Simulation summary

Q: What does rev-vdW-DF2 give for adsorbed H2 on Mo(110) with preadsorbed CH2CHCHCH2 at 1.8 per nm² (1.12 nm² cell) (remark: the layer has a lower arrangement that the search missed)?
A: The shortest adsorbate-to-substrate H–Mo bond distance is 1.89 Å and the H–H bond length in the adsorbate is 0.89 Å.